Simulation summary

| formula | space group | method | formation energy from the elements [eV per atom] |
|---|---|---|---|
| tetragonal TiRh₂Al | I4/mmm | DFT (r2SCAN) | -1.08 |